Computed values

Compound, System, Theory, Remark, Core-level O 1s binding-energy shift (relative to O bonded to Mo in gaseous MoO2Cl2) [eV]
"GaN(10-10), with one F on each top Ga and one H on each top N", "O atom (in Cl2MoO2; bonded to Mo) of reacted MoO2Cl2 (turned into Cl2FMoO2 (with F from the slab, on F and Ga)), coverage 1.01 per nm²", PBEsol ΔSCF on r2SCAN+rVV10 geometries, not checked against measurements; other products may be lower, -0.94